Computed values

formula & symmetry & system & theory & remark & electron affinity (EA) [eV] & measured \\
\hline
4H-carborundum (10-10) & - & 8.0 Å film, hydrogen-capped & PBE & - & 2.27 & - \\
In4TeSe2S & No. 6 & nanosheet, 1 layer & PBE0@PBE & doubtful & 3.83 & - \\
Tl2AlInSe4 (100) & No. 121 & 4.0 Å film & r2SCAN & - & 4.47 & - \\
B-Ta2O5 & C2/c & (001) surface, 13.4 Å film & r2SCAN & - & 5.50 & Ta2O5 (phase not stated): electron affinity 3.2 eV \\
InBPSb (11-20) & No. 156 & 5.8 Å film & PBEsol & - & 4.70 & - \\
In2GaSbAs2 & P3m1 & (11-20) surface, 4.3 Å film & PW91 & - & 3.52 & - \\
zinc-blende SiGe (110) & - & 9.8 Å film, hydrogen-capped & optB88-vdW & - & 3.42 & - \\
cerussite (lead(II) carbonate) & No. 62 & (001)-oriented surface, 17.1 Å film & HSE06@PBE & - & 2.31 & - \\
Zn5S3Se2 & R3m & (11-20) surface, 3.9 Å film & PBE & - & 3.26 & - \\
Sc2InN3 & Immm & (001) surface, 14.4 Å film & PBEsol & - & 3.42 & - \\
ReVS3Te & No. 31 & nanosheet, 1 layer & PBE+rVV10L & doubtful & 3.80 & - \\
AlGaO3 (11-20) & No. 161 & 4.9 Å film & PBE+D4 & - & 4.57 & - \\
stishovite (silicon dioxide) & - & (110)-oriented surface, 11.9 Å film & HSE06@PBE & - & 3.36 & SiO2 (amorphous): electron affinity 0.9 eV (298 K) \\
alumotantite (aluminium tantalate) & - & (010)-oriented surface, 5.6 Å film & PBE & - & 3.01 & - \\
w-boron nitride (11-20) & - & 5.1 Å film & LDA & - & 3.00 & BN (cubic, F-43m): electron affinity -0.3 eV \\
Al2O3 (aluminium oxide) & No. 160 & (11-20)-oriented surface, 6.0 Å film & r2SCAN & - & 2.09 & Al2O3 (phase not stated): electron affinity 1.35 eV \\
NaC (disodium acetylide) & No. 142 & (110)-oriented surface, 7.1 Å film & PBEsol & - & 1.62 & - \\
CdI2-type magnesium dibromide & - & nanosheet, 4 layers & PBE+D3 & - & 2.48 & - \\
Sb2Te3 (antimony tritelluride) & No. 166 & nanosheet, 1 layer & PBE+D3(BJ) & - & 4.12 & - \\
PbSnSTe & R3m & (11-20) surface, 4.4 Å film & LDA & - & 3.82 & - \\
alpha-PbO & P4/nmm & sheet, 4 layers & r2SCAN & - & 2.42 & - \\
α-cristobalite germanium oxide (001) & No. 92 & 7.2 Å film & PBEsol+D3(BJ) & - & 6.01 & - \\
In3Ga3Se4Te2 & No. 8 & nanosheet, 2 layers & LDA & doubtful & 4.59 & - \\
NbS2Cl2 & No. 12 & nanosheet, 1 layer & HSE06@PBE & - & 3.44 & - \\